[LDA on r²SCAN geometries] aluminum nitride in P63mc, No. 186, (0001) intrinsic stacking fault with ...ABABCACA... stacking: fault energy = 202 mJ/m²
[r2SCAN meta-GGA] silicon carbide in P63mc, No. 186, stacking fault with Zhdanov notation (1,2) on (0001), 4H polytype, Zhdanov notation read towards the Si face (remark: not checked against measurements): fault energy = 16.6 mJ/m²